A Ga atom (with a share of the trapped electrons; neighbours O at 1.85, 1.87 and 1.89 Å; nearest metal In at 2.79 Å; 1.69 Å from the defect) at an O vacancy (charge 0; the missing O was bonded to 2 In and 1 Ga; nearest metals In at 1.6 Å, Ga at 1.7 Å, In at 2.6 Å, In at 3.3 Å and In at 3.6 Å) in a-InGaO (In:Ga = 2:1) was studied in LAK ΔSCF on r2SCAN geometries (remark: not checked against measurements; a learned potential made the glass), where its ΔBE(Ga 2p) relative to the Ga mean in the defect-free film equals -0.66 eV.

Within DD-r2SCAN, the Li(Ga)-Mn(Ga) associate in α-gallium mononitride (lowest-energy configuration for each charge state) (remark: not checked against measurements) is found to have a relaxation volume ΔV_rel of the -1 charge state, Fermi energy at the valence band edge of 0.8 Å3, a relaxation volume of the defect with charge -1, electron chemical potential at the CBM of -5.3 Å3, a biaxial strain coefficient of the formation energy ((001) plane, tensile strain positive) in charge state -1, Fermi energy at the valence-band maximum of -42 meV/%, a dE_f/dε for uniaxial stress ∥ [100] (ε > 0 in tension, q = -1, E_F = E_VBM, min. over orientations) of -44 meV/% and a formation energy change per unit tensile strain under [100] uniaxial stress, highest value over orientations, q = -1, E_F at the valence band maximum of 1 meV/%.